Simulation summary

crystal, space group, system, method, remark, E_f [eV]
InAlS3, #194, "neutral In vacancy (V_In), 30-atom cell, chemical potentials of the pure elements", PET-OMat-S (machine-learned potential), -, 4.56
YNi5B2, Immm, "neutral B vacancy, 32-atom cell, from the pure elements", LDA, doubtful: it includes the strain energy of another functional's geometry, 2.07
Ca2Ir4Ga3Al, #115, "neutral Ga vacancy (V_Ga) (4-fold site), 30-atom cell, chemical potentials of the pure elements", vdW-DF3-opt1, doubtful: it includes the strain energy of another functional's geometry, 2.24
Li2BiSbTe4, #10, "neutral Sb antisite on the Te site (Sb_Te) (next to 2 Bi, 3 Li and 1 Sb), 32-atom cell, chemical potentials of the pure elements", optB88-vdW, doubtful: it includes the strain energy of another functional's geometry, 0.97
Sr2Pt3PdAl4, #115, "neutral Pt antisite on the Al site (Pt_Al) (site 1 of 3), 30-atom cell, chemical potentials of the pure elements", PBEsol, -, 0.87
Na2NiVF7, #74, "neutral vanadium antisite on the Ni site, 44-atom cell, chemical potentials of the pure elements", PBEsol, not the ground state; doubtful: two programs disagree under PBEsol, -3.02
SrLaIr4Ge4, #123, "neutral Ir antisite on the Ge site (Ir_Ge) (site 1 of 2), 30-atom cell, chemical potentials of the pure elements", HSE06, doubtful: it includes the strain energy of another functional's geometry, 1.40
LaY3Te4, #65, "neutral La antisite on the Y site (La_Y) (site 1 of 2), 32-atom cell, chemical potentials of the pure elements", SevenNet-0 (machine-learned potential), -, -0.33
Pt6Ga8Si, #148, "neutral Ga vacancy (V_Ga) (11-fold site), 30-atom cell, chemical potentials of the pure elements", SevenNet-0 (machine-learned potential), doubtful: it relaxed to a cell whose proportions differ from the given one's by over 8%, 0.85
Hf4ZrS8Te2, -, "neutral S vacancy (site 2 of 4) in a sheet, 30-atom cell, from the pure elements", PBEsol, -, 3.51
ScSbO4, I41md, "neutral Sc vacancy, 24-atom cell, from the pure elements", r²SCAN, -, 15.28
TaW4MoN6, #156, "neutral W vacancy (V_W) (site 3 of 4), 48-atom cell, chemical potentials of the pure elements", r²SCAN, -, 0.97
SrPdIn, P31m, "neutral In vacancy, 27-atom cell, from the pure elements", HSE06, doubtful: it includes the strain energy of another functional's geometry, 1.22
ZrIn6, #225, "neutral H in an interstitial position (H_i), 28-site supercell, μ_In at the In-rich limit", PET-OMAD-S (machine-learned potential), doubtful, 0.48
YIn3, #12, "neutral In antisite on the Y site (In_Y) (site 2 of 2), 36-site supercell, μ_In at the In-rich limit", HSE06, doubtful: it includes the strain energy of another functional's geometry, 0.57
Mg3RhPt2In3, P31m, "neutral Mg-on-In antisite, 54-atom cell, from the pure elements", PET-OMAD-S (machine-learned potential), -, -0.05
GaAl4P2As3, #119, "neutral Ga antisite on the Al site (Ga_Al) (next to 2 As and 2 P), 50-atom cell, chemical potentials of the pure elements", HSE06, -, 0.39
SrAg2Al5, Immm, "neutral Sr vacancy, 32-atom cell, from the pure elements", mBEEF, doubtful: it includes the strain energy of another functional's geometry, 2.89
K2CdSn, #63, "neutral Sn antisite on the Cd site (Sn_Cd), 32-atom cell, chemical potentials of the pure elements", r2SCAN+D3(BJ), -, 0.46
ScRhAu2, #123, "neutral Rh vacancy (V_Rh), 32-atom cell, chemical potentials of the pure elements", r2SCAN-L, doubtful: it includes the strain energy of another functional's geometry, 1.68
Sr4N2BrI, #166, "neutral Sr vacancy (V_Sr) (site 2 of 2), 32-atom cell, chemical potentials of the pure elements", r2SCAN+D4, doubtful: it includes the strain energy of another functional's geometry, 4.52
In5GaP5Sb, Pmm2, "neutral P vacancy (site 4 of 5), 24-atom cell, from the pure elements", PET-OMat-S (machine-learned potential), -, 2.28
Zr4AgZn, #123, "neutral Zr vacancy (V_Zr) (13-fold site), 24-atom cell, chemical potentials of the pure elements", r²SCAN, -, 2.56
ordered Sc0.5Al0.5N, #10, "neutral H in an interstitial position (H_i), 24-atom cell, chemical potentials of the pure elements", HSE06, doubtful: it includes the strain energy of another functional's geometry, 2.36
Hf2ZrTiO8, #12, "neutral Hf vacancy (V_Hf), 36-atom cell, chemical potentials of the pure elements", PBEsol, -, 16.94
Ti3CuZn2, #123, "neutral H in an interstitial position (H_i), 24-atom cell, chemical potentials of the pure elements", LDA, doubtful: it includes the strain energy of another functional's geometry, -0.85
SrAuZn2Ga, I4mm, "neutral Ga interstitial, 25-atom cell, from the pure elements", optB88-vdW, doubtful: it includes the strain energy of another functional's geometry, 1.64
Cd6HgTe7, #1, "neutral H in an interstitial position (H_i), 28-atom cell, chemical potentials of the pure elements", LDA, -, 1.33
Ge6TeSe5, #8, "neutral He in an interstitial position (He_i), 36-atom cell, chemical potentials of the pure elements", PET-OMat-S (machine-learned potential), -, 0.88
La4Pt3Cu, #25, "neutral Pt vacancy (V_Pt) (site 1 of 3), 32-atom cell, chemical potentials of the pure elements", HSE06, doubtful: it includes the strain energy of another functional's geometry, 2.41
CsRbTl2I4, P2/m, "neutral Tl vacancy (site 2 of 2), 32-atom cell, from the pure elements", PBEsol, -, 2.02
MgCd2Se3, #8, "neutral Se vacancy (V_Se) (site 6 of 6), 24-atom cell, chemical potentials of the pure elements", HSE06, doubtful: it includes the strain energy of another functional's geometry, 3.24